First-principles data

0.5 ML O(3-fold hollow)/Mo(110)-(2×1), surface Mo atom (bonded to O and 10 Mo, and to Cl of the adsorbate; 1.1 Å below the adsorbate-free surface's top heavy atom; one of 2 alike) beside adsorbed atomic Cl, coverage 0.89 per nm²
functional: r²SCAN ΔSCF on r²SCAN+rVV10 geometries
core-level Mo 3d5/2 binding energy (from the Fermi level, calibrated to one measured line): 228.09 eV
core-level Mo 3d5/2 binding-energy shift (relative to the substrate's own line): 0.19 eV
initial-state part of the Mo 3d5/2 shift (relative to the substrate's own line): 0.34 eV
final-state (screening) part of the Mo 3d5/2 shift (relative to the substrate's own line): -0.15 eV